| compound | symmetry | theory | remark | density [g cm⁻³] |
|---|---|---|---|---|
| AgInGeS₃ | Cmcm, no. 63 | DFT-r2SCAN | - | 4.99 |
| SrLa₂Y | R-3m, no. 166 | DFT-r2SCAN | - | 4.65 |
| Ca₂Ir₃CuSn₄ | P-4m2, no. 115 | DFT-r2SCAN | - | 9.23 |
| Au₄Sn | C2/m, no. 12 | DFT-r2SCAN | - | 16.1 |
| Bi₃O₂Se₃ | I4/mmm, no. 139 | r2SCAN+rVV10 | - | 8.24 |
| Sr₈In₂Al | Immm, no. 71 | DFT-r2SCAN | - | 3.63 |
| Ba₂Mg₃AgBi₄ | P-4m2, no. 115 | r2SCAN+rVV10 | elastically unstable | 6.94 |
| YbRh3C | Pm-3m | DFT-r2SCAN | - | 11.6 |
| Ba₂TiAs₃ | Cmcm, no. 63 | r2SCAN+rVV10 | - | 5.36 |
| BaRh | R-3m | r2SCAN+rVV10 | - | 5.66 |
| Sc₂MgIr | P4/mmm, no. 123 | DFT-r2SCAN | elastically unstable | 6.39 |
| ordered In₀.₅Ga₀.₅Sn₂ | Immm, no. 71 | DFT-r2SCAN | elastically unstable | 7.02 |